First-principles data

Crystal  Theory  Remark  d_min(Al–Ru), adsorbate Al to surface Ru [Å]  Nearest-neighbour distance from adsorbate Al to surface Al [Å]  d_min(C–Ru), adsorbate C to surface Ru [Å]  r_max(Al–C), adsorbate-internal bonds [Å]  Adsorbate Al–H bond length [Å]  Maximum C–C bond distance in the adsorbate [Å]
Al(C2H5)2(EtCp) adsorbed on Al/Ru-terminated RuAl(110)  rev-vdW-DF2  an adsorbate's ring lies on the surface, and has nearly left its metal  2.48  2.59  2.24  2.17  1.97  1.53